Computed values

* ZrSeTe [#186], two-dimensional crystal, 1 layer: DFT (r2SCAN) electron affinity (EA) 4.88 eV